DFT results

compound  symmetry  system  theory  remark  mh* (harmonic average over directions) [mₑ]
ZnCdMgO3  P3m1  -2% biaxial strain in the (11-20) plane  r2SCAN  doubtful  1.112